Relaxed structures from a DFT study of SiH3CH3 adsorbed on Si-terminated NiSi2(111) precovered with 5.2 CH2CHCH2 per nm²

They can include metastable forms and reference structures, such as a clean host or a free molecule. Learned potentials proposed many of the starting structures, and made any amorphous part.

A slab (C19H36Ni36Si73), relaxed in rev-vdW-DF2 with the first 54 atoms held:
164
Lattice="11.5344 0 0 -5.7672 9.9891 0 0 0 30" pbc="T T F"
Si 0 2.22 6
Si 3.845 2.22 6
Si 7.69 2.22 6
Si -1.922 5.55 6
Si 1.922 5.55 6
Si 5.767 5.55 6
Si -3.845 8.879 6
Si 0 8.879 6
Si 3.845 8.879 6
Ni 1.922 1.11 6.785
Ni 5.767 1.11 6.785
Ni 9.612 1.11 6.785
Ni 0 4.44 6.785
Ni 3.845 4.44 6.785
Ni 7.69 4.44 6.785
Ni -1.922 7.769 6.785
Ni 1.922 7.769 6.785
Ni 5.767 7.769 6.785
Si 0 0 7.57
Si 3.845 0 7.57
Si 7.69 0 7.57
Si -1.922 3.33 7.57
Si 1.922 3.33 7.57
Si 5.767 3.33 7.57
Si -3.845 6.659 7.57
Si 0 6.659 7.57
Si 3.845 6.659 7.57
Si 1.922 1.11 9.139
Si 5.767 1.11 9.139
Si 9.612 1.11 9.139
Si 0 4.44 9.139
Si 3.845 4.44 9.139
Si 7.69 4.44 9.139
Si -1.922 7.769 9.139
Si 1.922 7.769 9.139
Si 5.767 7.769 9.139
Ni 0 0 9.924
Ni 3.845 0 9.924
Ni 7.69 0 9.924
Ni -1.922 3.33 9.924
Ni 1.922 3.33 9.924
Ni 5.767 3.33 9.924
Ni -3.845 6.659 9.924
Ni 0 6.659 9.924
Ni 3.845 6.659 9.924
Si 0 2.22 10.709
Si 3.845 2.22 10.709
Si 7.69 2.22 10.709
Si -1.922 5.55 10.709
Si 1.922 5.55 10.709
Si 5.767 5.55 10.709
Si -3.845 8.879 10.709
Si 0 8.879 10.709
Si 3.845 8.879 10.709
Si 3.88 0.002 12.296
Si -1.914 3.321 12.286
Si 1.946 3.312 12.284
Si 5.785 3.339 12.299
Si 3.871 6.641 12.29
Si -3.823 6.668 12.299
Si 0.022 6.667 12.286
Si -5.728 9.949 12.291
Si 1.947 9.973 12.301
Ni 0.012 2.178 13.003
Ni 3.867 2.222 13.022
Ni 7.699 2.215 13.046
Ni -1.896 5.547 13.018
Ni 1.934 5.536 12.999
Ni 3.884 8.842 13.045
Ni 0.032 8.878 13.049
Ni 5.793 5.571 13.073
Ni -3.796 8.886 13.069
Si 9.615 1.068 13.743
Si 5.761 1.11 13.824
Si 0.027 4.416 13.76
Si 3.859 4.436 13.816
Si 7.706 4.443 13.804
Si 1.952 7.737 13.827
Si -1.882 7.755 13.824
Si 1.966 1.126 13.854
Si 5.809 7.788 13.904
Si -0.032 2.16 15.359
Si -1.829 5.503 15.444
Si 1.951 5.463 15.422
Si 7.669 2.185 15.504
Si 5.862 5.624 15.542
Si 3.91 8.771 15.544
Si 0.071 8.872 15.514
Si -3.702 8.954 15.507
Si 3.853 2.321 15.556
Ni 9.572 1.042 15.97
Ni 0.041 4.332 16.002
Ni 7.774 4.405 16.044
Ni 5.742 1.105 16.061
Ni 1.942 1.225 16.128
Ni 3.958 4.553 16.051
Ni -1.824 7.716 16.081
Ni 1.975 7.716 16.069
Ni 5.957 7.87 16.209
Si 0.004 0.107 16.85
Si -1.881 3.258 16.831
Si 5.813 3.356 16.925
Si 0.097 6.546 16.89
Si -3.701 6.579 16.884
Si 1.938 9.926 16.931
Si 3.867 0.017 16.959
Si 3.223 6.315 17.481
Si 1.175 3.005 17.592
C 5.913 7.532 18.28
C 7.122 6.685 18.645
C -0.157 0.654 18.678
C -1.516 2.861 18.666
C 0.527 6.145 18.717
C 4.545 7.035 18.683
H 6.078 8.512 18.72
H -3.192 9.07 18.737
C -0.149 2.179 18.798
H 3.202 3.83 18.822
C 1.972 5.612 18.812
H 0.579 9.264 18.838
C -2.222 9.588 18.831
C 1.412 9.985 18.815
H 6.735 1.001 18.896
C 5.701 3.443 18.857
C 2.134 4.084 18.88
H 5.182 4.406 19.008
H 6.861 5.698 19.032
H 10.489 0.192 19.136
H 9.201 2.257 19.087
H -0.216 5.437 19.12
H 3.975 7.869 19.133
H 0.722 0.268 19.222
H 5.006 2.659 19.197
H -1.517 3.822 19.212
H -1.492 8.832 19.164
H 7.791 4.008 19.268
H 0.426 7.08 19.292
H -3.742 7.167 19.371
H 4.63 6.276 19.487
H 2.709 1.499 19.551
C 6.951 3.439 19.674
C 3.42 0.706 19.812
H 0.234 2.414 19.809
H 2.398 6.018 19.752
H 1.783 3.706 19.86
C 2.314 9.775 19.976
H 8.848 0.55 20.133
H -2.222 5.761 20.548
H 1.454 8.018 20.821
C 7.103 2.839 20.86
C 2.218 8.796 20.885
C 4.08 0.787 20.973
H 4.8 0.024 21.279
H 6.309 2.246 21.316
H 8.044 2.912 21.41
H 0.584 4.845 21.496
H 3.919 1.624 21.656
H 2.903 8.745 21.733
Si -1.585 6.01 21.876
H -1.013 7.391 21.861
H -0.638 3.718 22.134
C -0.242 4.742 22.215
H -2.65 5.95 22.921
H 0.169 4.868 23.227

A slab (C19H36Ni36Si73), relaxed in rev-vdW-DF2 with the first 54 atoms held:
164
Lattice="11.5344 0 0 -5.7672 9.9891 0 0 0 30" pbc="T T F"
Si 0 2.22 6
Si 3.845 2.22 6
Si 7.69 2.22 6
Si -1.922 5.55 6
Si 1.922 5.55 6
Si 5.767 5.55 6
Si -3.845 8.879 6
Si 0 8.879 6
Si 3.845 8.879 6
Ni 1.922 1.11 6.785
Ni 5.767 1.11 6.785
Ni 9.612 1.11 6.785
Ni 0 4.44 6.785
Ni 3.845 4.44 6.785
Ni 7.69 4.44 6.785
Ni -1.922 7.769 6.785
Ni 1.922 7.769 6.785
Ni 5.767 7.769 6.785
Si 0 0 7.57
Si 3.845 0 7.57
Si 7.69 0 7.57
Si -1.922 3.33 7.57
Si 1.922 3.33 7.57
Si 5.767 3.33 7.57
Si -3.845 6.659 7.57
Si 0 6.659 7.57
Si 3.845 6.659 7.57
Si 1.922 1.11 9.139
Si 5.767 1.11 9.139
Si 9.612 1.11 9.139
Si 0 4.44 9.139
Si 3.845 4.44 9.139
Si 7.69 4.44 9.139
Si -1.922 7.769 9.139
Si 1.922 7.769 9.139
Si 5.767 7.769 9.139
Ni 0 0 9.924
Ni 3.845 0 9.924
Ni 7.69 0 9.924
Ni -1.922 3.33 9.924
Ni 1.922 3.33 9.924
Ni 5.767 3.33 9.924
Ni -3.845 6.659 9.924
Ni 0 6.659 9.924
Ni 3.845 6.659 9.924
Si 0 2.22 10.709
Si 3.845 2.22 10.709
Si 7.69 2.22 10.709
Si -1.922 5.55 10.709
Si 1.922 5.55 10.709
Si 5.767 5.55 10.709
Si -3.845 8.879 10.709
Si 0 8.879 10.709
Si 3.845 8.879 10.709
Si 7.721 0.005 12.295
Si -1.899 3.338 12.294
Si 1.957 3.308 12.274
Si 5.797 3.331 12.298
Si -3.838 6.655 12.323
Si 0.01 6.663 12.281
Si 3.895 6.655 12.287
Si -5.708 9.966 12.303
Si -1.909 9.961 12.302
Ni 0.038 2.203 13.01
Ni 3.872 2.191 13.012
Ni 1.951 5.541 12.982
Ni -1.901 5.562 13.025
Ni 0.025 8.878 13.023
Ni 3.902 8.866 13.034
Ni 7.719 2.234 13.052
Ni 5.776 5.545 13.102
Ni -3.815 8.857 13.115
Si 9.649 1.096 13.748
Si 1.955 7.751 13.714
Si 5.788 1.106 13.807
Si 0.027 4.443 13.752
Si 3.848 4.401 13.771
Si 1.968 1.107 13.857
Si 7.729 4.459 13.854
Si -1.88 7.759 13.877
Si 5.798 7.766 13.951
Si 0.064 2.224 15.397
Si 2.03 5.531 15.361
Si 3.935 2.228 15.505
Si 7.739 2.225 15.505
Si -1.834 5.554 15.512
Si 0.075 8.854 15.482
Si 3.946 8.914 15.505
Si 5.907 5.643 15.637
Si -3.742 8.93 15.624
Ni 2.021 7.809 15.916
Ni 5.845 1.064 16.046
Ni 9.679 1.147 15.978
Ni 0.105 4.437 15.984
Ni 4.045 4.458 15.99
Ni 1.996 1.219 16.122
Ni 7.794 4.451 16.114
Ni -1.8 7.746 16.145
Ni 5.835 7.851 16.251
Si 2.009 9.963 16.848
Si -1.803 3.332 16.878
Si 5.888 3.298 16.928
Si 0.232 6.597 16.91
Si 3.94 0.023 16.977
Si 0.054 0.151 16.993
Si 3.63 6.535 17.012
Si -3.726 6.69 17.048
Si 1.349 3.152 17.5
H 3.575 3.884 18.38
C 2.554 4.228 18.586
C 2.534 5.779 18.557
C 1.107 6.379 18.631
C -1.289 3.138 18.717
C 7.938 0.028 18.767
C -0.011 0.884 18.782
C 0.074 2.42 18.812
C 5.771 2.904 18.825
H 3.932 8.656 18.843
H 8.315 1.052 18.946
H 4.809 2.369 18.902
H -3.159 9.368 18.866
C -2.24 9.983 18.871
H 6.551 2.151 19.003
C -3.635 6.614 18.981
H -1.206 4.169 19.108
H 1.149 7.371 19.106
H 3.223 1.008 19.185
H 7.916 5.53 19.191
H 1.166 9.976 19.216
H 0.855 0.453 19.309
H 10.634 0.528 19.321
H 9.468 2.637 19.321
H 0.479 5.734 19.276
H -2.661 7.027 19.285
H 5.77 7.003 19.386
C 3.086 9.033 19.431
H 3.07 6.124 19.461
H 2.329 3.901 19.623
H -0.883 8.397 19.573
C 6.782 7.259 19.725
H 0.519 2.69 19.789
H 5.151 4.806 19.773
C -1.259 9.399 19.82
C 5.858 3.973 19.854
C -4.612 8.112 20.748
C 2.945 8.6 20.689
C 4.931 0.003 20.943
C 6.729 3.965 20.87
H -1.523 5.855 20.886
H 7.451 3.152 20.996
H 3.649 7.892 21.13
H -3.626 8.403 21.12
H 4.589 1.002 21.228
H 6.055 8.55 21.244
H 2.123 8.94 21.324
H 6.757 4.775 21.601
H -0.132 9.502 21.617
H 0.963 4.252 21.724
C -1.291 5.858 21.96
H -1.122 3.08 22.091
H -0.705 6.763 22.178
Si -0.348 4.31 22.443
H -2.244 5.931 22.504
H -0.07 4.289 23.91

A slab (C19H36Ni36Si73), relaxed in rev-vdW-DF2 with the first 54 atoms held:
164
Lattice="11.5344 0 0 -5.7672 9.9891 0 0 0 30" pbc="T T F"
Si 0 2.22 6
Si 3.845 2.22 6
Si 7.69 2.22 6
Si -1.922 5.55 6
Si 1.922 5.55 6
Si 5.767 5.55 6
Si -3.845 8.879 6
Si 0 8.879 6
Si 3.845 8.879 6
Ni 1.922 1.11 6.785
Ni 5.767 1.11 6.785
Ni 9.612 1.11 6.785
Ni 0 4.44 6.785
Ni 3.845 4.44 6.785
Ni 7.69 4.44 6.785
Ni -1.922 7.769 6.785
Ni 1.922 7.769 6.785
Ni 5.767 7.769 6.785
Si 0 0 7.57
Si 3.845 0 7.57
Si 7.69 0 7.57
Si -1.922 3.33 7.57
Si 1.922 3.33 7.57
Si 5.767 3.33 7.57
Si -3.845 6.659 7.57
Si 0 6.659 7.57
Si 3.845 6.659 7.57
Si 1.922 1.11 9.139
Si 5.767 1.11 9.139
Si 9.612 1.11 9.139
Si 0 4.44 9.139
Si 3.845 4.44 9.139
Si 7.69 4.44 9.139
Si -1.922 7.769 9.139
Si 1.922 7.769 9.139
Si 5.767 7.769 9.139
Ni 0 0 9.924
Ni 3.845 0 9.924
Ni 7.69 0 9.924
Ni -1.922 3.33 9.924
Ni 1.922 3.33 9.924
Ni 5.767 3.33 9.924
Ni -3.845 6.659 9.924
Ni 0 6.659 9.924
Ni 3.845 6.659 9.924
Si 0 2.22 10.709
Si 3.845 2.22 10.709
Si 7.69 2.22 10.709
Si -1.922 5.55 10.709
Si 1.922 5.55 10.709
Si 5.767 5.55 10.709
Si -3.845 8.879 10.709
Si 0 8.879 10.709
Si 3.845 8.879 10.709
Si 3.884 0.004 12.299
Si -1.913 3.32 12.284
Si 1.947 3.309 12.288
Si 5.779 3.34 12.299
Si 3.865 6.64 12.289
Si -3.82 6.671 12.294
Si 0.027 6.667 12.287
Si -5.728 9.948 12.291
Si 1.946 9.974 12.299
Ni 0.011 2.175 13.002
Ni 3.866 2.222 13.032
Ni 7.694 2.216 13.042
Ni -1.894 5.548 13.016
Ni 1.934 5.532 13.005
Ni 3.879 8.84 13.048
Ni 5.792 5.578 13.056
Ni -3.792 8.888 13.069
Ni 0.038 8.88 13.052
Si 9.609 1.069 13.735
Si 5.759 1.11 13.836
Si 0.028 4.411 13.763
Si 3.864 4.437 13.832
Si 7.703 4.444 13.777
Si 1.952 7.73 13.838
Si -1.876 7.756 13.819
Si 1.963 1.127 13.867
Si 5.809 7.793 13.894
Si -0.049 2.146 15.356
Si 1.95 5.443 15.436
Si -1.828 5.498 15.434
Si 7.64 2.189 15.505
Si 5.851 5.634 15.508
Si 3.906 8.765 15.548
Si -3.697 8.948 15.502
Si 0.084 8.862 15.518
Si 3.839 2.309 15.591
Ni 9.548 1.041 15.957
Ni 0.024 4.316 16.005
Ni 7.755 4.411 16.008
Ni 5.734 1.096 16.076
Ni 1.913 1.208 16.146
Ni 3.966 4.547 16.073
Ni -1.806 7.712 16.074
Ni 1.981 7.689 16.084
Ni 5.961 7.869 16.201
Si 9.621 3.255 16.817
Si -3.69 6.588 16.826
Si -0.03 0.101 16.868
Si 0.106 6.521 16.914
Si 1.937 9.9 16.93
Si 3.853 0.002 16.967
Si 5.786 3.404 16.958
Si 3.254 6.289 17.5
Si 1.109 2.978 17.605
C 5.982 7.472 18.264
C 7.158 6.561 18.584
C -0.258 0.648 18.694
C -1.605 2.87 18.666
H 3.189 3.75 18.695
C 0.555 6.116 18.741
C 4.594 7.036 18.674
H 6.208 8.442 18.708
C -0.237 2.18 18.811
H 6.865 5.542 18.85
C 1.998 5.563 18.823
H -3.184 9.041 18.784
C -2.207 9.554 18.845
H 0.467 9.599 18.782
C 1.517 9.941 18.836
C 6.004 3.088 18.873
C 2.135 4.027 18.853
H 5.483 2.117 18.95
H 7.083 2.893 18.971
H 10.365 0.208 19.13
H 7.25 1.01 19.12
H 9.115 2.254 19.085
H 4.076 7.919 19.082
H -1.469 8.791 19.147
H -1.615 3.833 19.207
H -0.186 5.418 19.167
H 0.597 0.252 19.271
H 0.47 7.053 19.316
H -3.71 6.948 19.368
H 4.657 6.303 19.5
H 2.738 1.448 19.62
C 3.49 0.677 19.827
H 0.143 2.418 19.822
H 2.424 5.927 19.782
H 2.192 8.084 19.807
H 1.847 3.638 19.85
C 2.219 9.172 19.893
C 5.558 3.91 20.032
H 4.495 4.158 20.086
H -1.971 5.678 20.762
C 4.258 0.798 20.916
C 6.349 4.27 21.049
C 2.82 9.712 20.962
H 8.627 0.806 21.111
H 7.418 4.035 21.055
H 5.03 0.063 21.159
H 4.158 1.648 21.593
H 0.218 7.7 21.631
H -2.839 7.713 21.74
H 3.297 9.09 21.721
H 5.962 4.825 21.905
Si -1.962 6.53 21.991
C -0.212 7.06 22.416
H 0.443 6.183 22.531
H -2.555 5.729 23.104
H -0.192 7.627 23.358

A slab (C19H36Ni36Si73), relaxed in rev-vdW-DF2 with the first 54 atoms held:
164
Lattice="11.5344 0 0 -5.7672 9.9891 0 0 0 30" pbc="T T F"
Si 0 2.22 6
Si 3.845 2.22 6
Si 7.69 2.22 6
Si -1.922 5.55 6
Si 1.922 5.55 6
Si 5.767 5.55 6
Si -3.845 8.879 6
Si 0 8.879 6
Si 3.845 8.879 6
Ni 1.922 1.11 6.785
Ni 5.767 1.11 6.785
Ni 9.612 1.11 6.785
Ni 0 4.44 6.785
Ni 3.845 4.44 6.785
Ni 7.69 4.44 6.785
Ni -1.922 7.769 6.785
Ni 1.922 7.769 6.785
Ni 5.767 7.769 6.785
Si 0 0 7.57
Si 3.845 0 7.57
Si 7.69 0 7.57
Si -1.922 3.33 7.57
Si 1.922 3.33 7.57
Si 5.767 3.33 7.57
Si -3.845 6.659 7.57
Si 0 6.659 7.57
Si 3.845 6.659 7.57
Si 1.922 1.11 9.139
Si 5.767 1.11 9.139
Si 9.612 1.11 9.139
Si 0 4.44 9.139
Si 3.845 4.44 9.139
Si 7.69 4.44 9.139
Si -1.922 7.769 9.139
Si 1.922 7.769 9.139
Si 5.767 7.769 9.139
Ni 0 0 9.924
Ni 3.845 0 9.924
Ni 7.69 0 9.924
Ni -1.922 3.33 9.924
Ni 1.922 3.33 9.924
Ni 5.767 3.33 9.924
Ni -3.845 6.659 9.924
Ni 0 6.659 9.924
Ni 3.845 6.659 9.924
Si 0 2.22 10.709
Si 3.845 2.22 10.709
Si 7.69 2.22 10.709
Si -1.922 5.55 10.709
Si 1.922 5.55 10.709
Si 5.767 5.55 10.709
Si -3.845 8.879 10.709
Si 0 8.879 10.709
Si 3.845 8.879 10.709
Si 7.722 0.005 12.295
Si -1.898 3.337 12.294
Si 1.957 3.308 12.274
Si 5.798 3.331 12.299
Si -3.837 6.656 12.324
Si 0.011 6.663 12.281
Si 3.896 6.654 12.286
Si -5.707 9.966 12.303
Si -1.908 9.961 12.302
Ni 0.038 2.203 13.01
Ni 3.873 2.191 13.012
Ni 1.951 5.54 12.981
Ni -1.901 5.561 13.025
Ni 0.026 8.877 13.023
Ni 3.903 8.865 13.034
Ni 7.719 2.234 13.052
Ni 5.777 5.546 13.103
Ni -3.814 8.858 13.115
Si 9.649 1.095 13.749
Si 1.956 7.751 13.711
Si 5.788 1.106 13.807
Si 0.027 4.442 13.752
Si 3.849 4.401 13.77
Si 1.969 1.107 13.859
Si 7.73 4.459 13.854
Si -1.879 7.759 13.877
Si 5.8 7.767 13.953
Si 0.065 2.224 15.397
Si 2.032 5.53 15.36
Si 3.937 2.228 15.505
Si 7.741 2.224 15.506
Si -1.833 5.553 15.512
Si 0.076 8.853 15.482
Si 3.95 8.914 15.505
Si 5.91 5.644 15.639
Si -3.74 8.931 15.625
Ni 2.024 7.809 15.912
Ni 5.846 1.062 16.046
Ni 9.681 1.146 15.979
Ni 0.106 4.436 15.984
Ni 4.048 4.459 15.988
Ni 1.998 1.221 16.124
Ni 7.796 4.449 16.114
Ni -1.799 7.745 16.144
Ni 5.839 7.852 16.253
Si 2.01 9.962 16.846
Si -1.801 3.331 16.881
Si 5.889 3.297 16.927
Si 0.234 6.599 16.903
Si 3.942 0.021 16.979
Si 0.057 0.153 16.997
Si 3.634 6.536 17.008
Si -3.723 6.689 17.052
Si 1.347 3.152 17.503
H 3.578 3.888 18.363
C 2.557 4.23 18.581
C 2.534 5.781 18.553
C 1.108 6.379 18.623
C -1.293 3.135 18.72
C 7.932 0.021 18.766
C -0.006 0.886 18.787
C 0.073 2.422 18.82
C 5.762 2.902 18.824
H 3.932 8.655 18.839
H 4.797 2.37 18.894
H -3.16 9.364 18.865
C -2.237 9.974 18.872
H 8.299 1.047 18.951
H 6.538 2.146 19.007
C -3.64 6.595 18.984
H -1.222 4.162 19.122
H 1.144 7.369 19.102
H 3.233 0.999 19.191
H 7.881 5.509 19.183
H 1.159 9.958 19.211
H 0.862 0.456 19.311
H 10.641 0.526 19.327
H 9.462 2.623 19.315
H 0.472 5.731 19.255
H -2.657 6.973 19.302
H 5.772 7.029 19.384
C 3.088 9.032 19.43
H 3.071 6.127 19.456
H 2.348 3.899 19.62
H -0.907 8.367 19.576
C 6.788 7.259 19.729
H 0.515 2.696 19.799
H 5.148 4.811 19.765
C -1.263 9.377 19.82
C 5.846 3.97 19.855
C 2.958 8.608 20.692
C -4.59 8.097 20.761
C 6.705 3.954 20.88
H -1.35 5.781 20.946
C -0.827 9.967 20.94
H 7.418 3.135 21.012
H 3.673 7.909 21.134
H -3.599 8.363 21.14
H 4.617 0.984 21.221
H 6.085 8.548 21.26
H 2.14 8.949 21.332
H 6.737 4.765 21.611
H 1.616 6.045 21.643
H -0.136 9.464 21.617
H 1.222 4.314 21.765
C 1.067 5.297 22.234
Si -0.762 5.717 22.318
H -0.97 7.044 22.972
H -1.51 4.682 23.093
H 1.509 5.264 23.241

A slab (C19H36Ni36Si73), relaxed in rev-vdW-DF2 with the first 54 atoms held:
164
Lattice="11.5344 0 0 -5.7672 9.9891 0 0 0 30" pbc="T T F"
Si 0 2.22 6
Si 3.845 2.22 6
Si 7.69 2.22 6
Si -1.922 5.55 6
Si 1.922 5.55 6
Si 5.767 5.55 6
Si -3.845 8.879 6
Si 0 8.879 6
Si 3.845 8.879 6
Ni 1.922 1.11 6.785
Ni 5.767 1.11 6.785
Ni 9.612 1.11 6.785
Ni 0 4.44 6.785
Ni 3.845 4.44 6.785
Ni 7.69 4.44 6.785
Ni -1.922 7.769 6.785
Ni 1.922 7.769 6.785
Ni 5.767 7.769 6.785
Si 0 0 7.57
Si 3.845 0 7.57
Si 7.69 0 7.57
Si -1.922 3.33 7.57
Si 1.922 3.33 7.57
Si 5.767 3.33 7.57
Si -3.845 6.659 7.57
Si 0 6.659 7.57
Si 3.845 6.659 7.57
Si 1.922 1.11 9.139
Si 5.767 1.11 9.139
Si 9.612 1.11 9.139
Si 0 4.44 9.139
Si 3.845 4.44 9.139
Si 7.69 4.44 9.139
Si -1.922 7.769 9.139
Si 1.922 7.769 9.139
Si 5.767 7.769 9.139
Ni 0 0 9.924
Ni 3.845 0 9.924
Ni 7.69 0 9.924
Ni -1.922 3.33 9.924
Ni 1.922 3.33 9.924
Ni 5.767 3.33 9.924
Ni -3.845 6.659 9.924
Ni 0 6.659 9.924
Ni 3.845 6.659 9.924
Si 0 2.22 10.709
Si 3.845 2.22 10.709
Si 7.69 2.22 10.709
Si -1.922 5.55 10.709
Si 1.922 5.55 10.709
Si 5.767 5.55 10.709
Si -3.845 8.879 10.709
Si 0 8.879 10.709
Si 3.845 8.879 10.709
Si 3.883 0.004 12.299
Si -1.914 3.32 12.284
Si 1.946 3.309 12.288
Si 5.778 3.34 12.299
Si 3.864 6.64 12.289
Si -3.82 6.671 12.294
Si 0.026 6.667 12.287
Si -5.729 9.948 12.291
Si 1.946 9.974 12.299
Ni 0.01 2.175 13.002
Ni 3.866 2.222 13.032
Ni 7.694 2.216 13.042
Ni -1.894 5.548 13.016
Ni 1.934 5.531 13.005
Ni 3.879 8.841 13.047
Ni 5.792 5.578 13.056
Ni -3.792 8.889 13.069
Ni 0.038 8.881 13.052
Si 9.609 1.069 13.736
Si 5.759 1.111 13.836
Si 0.028 4.412 13.764
Si 3.863 4.437 13.832
Si 7.702 4.444 13.777
Si 1.952 7.73 13.838
Si -1.876 7.757 13.819
Si 1.962 1.128 13.867
Si 5.808 7.794 13.894
Si -0.051 2.147 15.356
Si 1.949 5.443 15.436
Si -1.829 5.499 15.434
Si 7.638 2.19 15.505
Si 5.85 5.635 15.508
Si 3.906 8.766 15.548
Si -3.698 8.949 15.502
Si 0.084 8.862 15.518
Si 3.837 2.31 15.591
Ni 9.546 1.042 15.958
Ni 0.023 4.317 16.005
Ni 7.754 4.412 16.008
Ni 5.733 1.097 16.076
Ni 1.911 1.209 16.147
Ni 3.965 4.548 16.073
Ni -1.806 7.713 16.074
Ni 1.981 7.689 16.083
Ni 5.96 7.871 16.2
Si 9.619 3.256 16.816
Si -3.691 6.589 16.826
Si -0.032 0.103 16.869
Si 0.105 6.521 16.913
Si 1.936 9.9 16.93
Si 3.852 0.003 16.968
Si 5.785 3.405 16.957
Si 3.254 6.29 17.5
Si 1.106 2.98 17.606
C 5.982 7.475 18.264
C 7.156 6.561 18.584
C -0.259 0.65 18.695
C -1.609 2.871 18.665
H 3.187 3.75 18.697
C 0.556 6.119 18.741
C 4.593 7.043 18.673
H 6.21 8.444 18.708
C -0.239 2.181 18.811
H 6.861 5.543 18.848
C 1.998 5.565 18.823
H -3.191 9.047 18.784
C -2.212 9.555 18.846
H 0.464 9.568 18.773
C 1.505 9.932 18.835
H 5.472 2.121 18.949
C 5.999 3.089 18.872
C 2.133 4.028 18.853
H 7.077 2.886 18.972
H 10.363 0.209 19.131
H 7.215 1 19.117
H 9.112 2.254 19.083
H 4.074 7.929 19.072
H -1.478 8.789 19.148
H -1.619 3.833 19.207
H -0.186 5.423 19.169
H 0.596 0.254 19.271
H 0.473 7.058 19.314
H -3.712 6.947 19.369
H 4.652 6.316 19.505
H 2.74 1.452 19.623
C 3.489 0.678 19.828
H 0.14 2.42 19.823
H 2.424 5.928 19.782
H 2.205 8.089 19.818
H 1.844 3.64 19.851
C 2.217 9.179 19.896
C 5.557 3.914 20.029
H 4.495 4.171 20.081
H -1.976 5.685 20.758
C 4.259 0.796 20.917
C 6.348 4.269 21.049
C 2.81 9.734 20.962
H 8.602 0.829 21.105
H 7.414 4.027 21.057
H 5.029 0.057 21.158
H 4.162 1.645 21.595
H 0.225 7.695 21.632
H 3.295 9.123 21.726
H -2.83 7.719 21.75
H 5.962 4.828 21.904
Si -1.957 6.53 21.992
C -0.203 7.049 22.412
H 0.449 6.169 22.517
H -2.55 5.725 23.103
H -0.177 7.607 23.36
